{"compound": "GaVO2", "space_group": "R-3m, no. 166", "method": "r2SCAN", "net moment [μB per atom]": 0.00}
{"compound": "η-Hf4Ni2O", "method": "r2SCAN", "bulk modulus [GPa]": 166}
{"compound": "BiAsSe", "space_group": "Pnma, no. 62", "system": "(100) face", "method": "r2SCAN+rVV10", "surface energy [J/m²]": 0.44}
{"compound": "RaTiO3", "space_group": "Pbcm, no. 57", "method": "HSE06", "net moment [μB per atom]": 0.00}
{"compound": "W2OsRh3", "space_group": "P2/c, no. 13", "method": "r2SCAN", "bulk modulus [GPa]": 331}
{"compound": "Hf3GaN", "space_group": "Cmcm, no. 63", "system": "(130) face", "method": "r2SCAN", "work function [eV]": 3.98}
{"compound": "PdAgBi", "space_group": "P6_3/mmc, no. 194", "method": "r2SCAN+rVV10", "net moment [μB per atom]": 0.00}
{"compound": "NaLa4Co2Zn2B2", "space_group": "I4/mmm, no. 139", "method": "r2SCAN+rVV10", "energy of formation [eV per atom]": -0.27}
{"compound": "Th4AgHg", "space_group": "I422", "method": "r2SCAN+rVV10", "density [g/cm³]": 12.09, "energy above competing phases [meV/atom]": 17, "cohesive energy [eV/atom]": 5.02, "states at Fermi level [per eV per atom]": 1.38}
{"compound": "CuPt-ordered GaSb0.5As0.5", "space_group": "R3m, no. 160", "method": "r2SCAN+rVV10", "net moment [μB per atom]": 0.00}
{"compound": "Sc3CoGa2", "space_group": "P4/mmm, no. 123", "method": "r2SCAN", "net moment [μB per atom]": 0.00}
{"compound": "Ta2CAs2", "space_group": "P-3m1, no. 164", "method": "r2SCAN", "density [g/cm³]": 9.97, "energy above competing phases [meV/atom]": 192, "cohesive energy [eV/atom]": 6.23, "states at Fermi level [per eV per atom]": 0.49}
{"compound": "Li9In2N5", "space_group": "P-1, no. 2", "method": "r2SCAN", "volume [Å³ per atom]": 10.2}
{"compound": "LiSrCaMg2AlN4", "space_group": "P2/m, no. 10", "method": "DD-RSH-CAM with spin-orbit coupling", "calculated excess of the least direct gap over the band gap by DD-RSH-CAM [eV]": 0.00}
{"compound": "YNb3O6", "space_group": "R-3c, no. 167", "method": "r2SCAN", "calculated least direct gap [eV]": 1.67}
{"compound": "Na2PtAs2", "space_group": "Cmcm, no. 63", "method": "r2SCAN+rVV10", "energy of formation [eV per atom]": -0.38}
{"compound": "CsRbK2HfO4", "space_group": "Ima2", "method": "r2SCAN+rVV10", "density [g/cm³]": 4.36, "energy above competing phases [meV/atom]": 65, "cohesive energy [eV/atom]": 4.62}
{"compound": "In4TiS4", "space_group": "P2_1/c, no. 14", "method": "r2SCAN+rVV10", "energy of formation [eV per atom]": -0.70}
{"compound": "Pm2Ti2O7", "space_group": "Fd-3m", "system": "(110) surface", "method": "r2SCAN", "surface energy [J/m²]": 0.99}
{"compound": "Cu3Be2B3Te8", "space_group": "P-4, no. 81", "system": "H_i", "method": "the study of a defect in HSE06 (with r2SCAN+rVV10's lattice and size correction)", "defect's donor level by HSE06, below the conduction-band bottom [eV]": 1.76, "formation energy of interstitial H⁺ at the valence-band top, from H2 gas, by HSE06 [eV]": 1.90}
{"compound": "TaCu2Si2", "space_group": "P-3m1", "method": "r2SCAN", "volume [Å³ per atom]": 14.9}
{"compound": "CuNbMo2Se6", "space_group": "Cmc2_1, no. 36", "method": "r2SCAN+rVV10", "net moment [μB per atom]": 0.00}
{"compound": "KAl3O5", "space_group": "P2_12_12_1, no. 19", "system": "(011) face", "method": "r2SCAN", "ionization potential [eV]": 5.73}
{"compound": "Sn2SbTe", "space_group": "R-3m, no. 166", "method": "r2SCAN+rVV10", "mean surface energy of the equilibrium shape [J/m²]": 0.44, "share of the equilibrium shape on its main form of face [%]": 40, "flatness of the equilibrium shape": 1, "elongation of the equilibrium shape": 1, "sphericity of the equilibrium shape": 0.94, "formation energy of a 5 nm particle [eV per atom]": -0.011}